We ran DFT (LDA) on BaSrZr2O6 in Amm2 and found that its CBM effective mass is 0.51 m0.
When HfSnS2Se2 in P3m1 is calculated with HSE06@PBE, the computed band-gap energy is 0.9 eV.